| Compound | Symmetry | Theory | Result |
|---|---|---|---|
| ordered Sn₀.₅Ge₁.₅O₃ | R3 | r²SCAN+rVV10 | bulk modulus 54 GPa |
| AlHf2NbO8 | I-4m2 | AM05 | electron effective mass 1.16 m_e |